First-principles data

Formula; Symmetry; Case; Method; Remark; Result
the reaction SiI3OC(CH3)(CHC(CH3)(O))* → acac* + SiI3* on Si-terminated IrSi(011) (axes b < a < c); -; acac: acetylacetonate; harmonic transition-state theory on rev-vdW-DF2; "this method missed its lab check on barriers; a lower, chelated state may have been missed; only an estimate, as no saddle converged; further bonds break past the saddle"; "log10 of the forward rate constant in s⁻¹ (200 °C) 4.2; log10 of the forward rate constant in s⁻¹ (300 °C) 5.6; log10 of the forward rate constant in s⁻¹ (400 °C) 6.6"
hydrogen-terminated diamond (111) surface with one H on each surface C; -; cell's unreacted C-H bonds (15, held in place) around the step C-H* + HfCl4 → C-HfCl3* + HCl, supercell cross-section 0.9 nm²; PBEsol Born charges; "not checked against measurements; rough, from few k-points"; summed infrared intensity of their stretches (before the step, field normal to the surface) 192 km/mol
beta-Si3N4; P63/m; interstitial Ta, charge -2, spin 1/2, about C1 symmetry, nucleus: N with 3 Si at 1.73 to 1.74 Å, 3.4 Å from the atom with the most spin; r²SCAN on HSE06 geometries; a lower, rearranged state exists; "quadrupole coupling eQVzz/h of ¹⁴N -2.35 MHz; net spin on the atom (in its Voronoi cell) 0.024 electrons"
SiH₂I₂(ads) → SiHI₂(ads) + H(ads) on CoSi₂(111) (Si termination, Si precoverage 16.1 nm⁻²); -; cell cross-section 1.12 nm^2; harmonic transition-state theory on optB88-vdW//rev-vdW-DF2; the same calculation in rev-vdW-DF2 missed its lab check on clean surfaces' barriers; "log10 of the forward rate constant in s⁻¹ (200 °C) 7.5; log10 of the forward rate constant in s⁻¹ (300 °C) 8.4; log10 of the forward rate constant in s⁻¹ (400 °C) 9.0; log10 of the backward rate constant in s⁻¹ (300 °C, per site at unit coverages) 1.2; log10 of the reaction probability per collision from the gas (300 °C) -3.3"
bcc-Mo(110)/RuSi(110) (CsCl structure) heterointerface; -; lower crystal first, 11:6 ratio of surface cells, max. strain 1.8%, 9° between close-packed directions of adjacent crystals; r²SCAN + Landauer transport; "this method missed its lab check on sharp joins of pure metals; an idealized interface"; "specific resistance 3.93 fΩ m²; mean electron reflection probability (incident from the lower Mo) 85.4 %; mean electron reflection probability (incident from the upper RuSi) 52.9 %; Landauer conductance per area 0.1757 ×10¹⁵ S/m²"
amorphous 2:1:1 indium-gallium-zinc oxide; -; "O atom (bonded to 2 In, 1 Ga and 1 Zn; 3.94 Å from the defect) at an O vacancy (charge 0; the missing O was bonded to 2 In and 1 Ga; nearest metals Ga at 1.6 Å, In at 1.9 Å, In at 2.6 Å, Zn at 2.7 Å and Zn at 2.9 Å)"; HSE06 on r²SCAN geometries; "such values missed their lab check; a learned potential made the glass"; quadrupole coupling C_Q of ¹⁷O 3.05 MHz
ligand substitution [Al(H₂O)₆]³⁺ + C₂H₆O₇P₂²⁻ → [Al(C₂H₆O₇P₂)(H₂O)₅]⁺ + H₂O in water; -; ligand, in any protonation state: 1-hydroxyethane-1,1-diphosphonate; r²SCAN-D4/SMD//B3LYP-D4 with 12 explicit outer waters; "the same calculation in ωB97M-V/SMD missed its lab check; the method's mean absolute error on like measurements is 1.9 log units"; log10 of the binding constant at 25 °C 7.9
(111) SrTiO₃/SrHfO₃ perovskite SL; -; alternating 3 and 1 cation layers, zero stress, space group P-1, pseudocubic axes with a ≤ b ≤ c; PBEsol; not checked against measurements; "lattice constant a 3.922 Å; lattice constant b 3.928 Å; lattice constant c 3.962 Å; volume per formula unit 61.05 Å³; mean bond angle at the anions that join octahedra 167.2 degrees; largest deviation of a cell angle from 90° 0.2 degrees"
4H-carborundum; -; complex of boron replacing carbon and fluorine in an interstitial position (B_C–Fᵢ), 4H polytype, charge 0, Cs symmetry, local vibrational mode: the 2nd highest of 2, in a phonon gap; r2SCAN; its lab check passed, but had no case like this; "isotope shift of the harmonic wavenumber (¹⁰B in place of ¹¹B at the defect's B) 8.3 cm-1; isotope shift of the harmonic wavenumber (¹³C in place of ¹²C at a nearby C) -7.7 cm-1"
host-network oxygen near the interface of a-InGa₃Zn₂O₈ covered by a-Al₂O₃; -; 1.9 Å into the amorphous Al2O3 from interface 2, total charge +1, reaction: O-H → H on another O, sought towards the channel's middle; r²SCAN + transition-state theory with a kT/h prefactor; "one path at one site in one model; not checked against measurements"; "log10 of the zero-point-corrected forward rate per second (at 125 °C) 8.4; log10 of the zero-point-corrected forward rate per second (at 400 °C) 10.5"
Si(111), with one H on each top Si atom; -; etch step (*Si)SiBr3 + H2O(g) → *SiH + SiBr3(OH)(g) (H2O breaking the last Si-Si back bond), 1.15 nm² cell; HSE06-D3(BJ)//r²SCAN+rVV10; r2SCAN+rVV10 missed its lab check on barriers; "activation barrier (from the adsorbed state) 1.94 eV; transition-state energy (relative to the separated reactants) 1.75 eV; reverse barrier (from the adsorbed products) 2.35 eV; overall barrier (largest rise from any state to a later one, desorption included) 1.94 eV"
single Al atom on freestanding 1T-PtSe₂ monolayer with one Se vacancy in the top Se layer; -; adatom binding site reached from the lower side; r²SCAN+rVV10; this method missed its lab check; height above the sheet's mid-plane -2.17 Å